First-principles data

Task: estimate the r2SCAN result for SrCuH3 [Cmc21, No. 36] (at a pressure of 5 GPa).
Answer: lowest Γ-point phonon frequency excluding acoustic modes (imaginary reported as negative) 112.2 cm^-1, ε∞ (isotropic average) 5.888 and directionally averaged long-wavelength refractive index 2.426